Simulation summary

* beta-SiC, Te dopant on a C site (TeC), charge +2, no free-carrier scattering, 1e20 defects/cm³: PBEsol (partly with r2SCAN force constants) + T-matrix and Boltzmann transport (remark: the same calculation in r2SCAN missed its lab check on dopants that give free carriers; the defect's scattering is probably a little low; may not be converged in the phonon mesh) reduction in lattice thermal conductivity at room temperature 66 %, increase in thermal resistivity at room temperature 4.1 m K/kW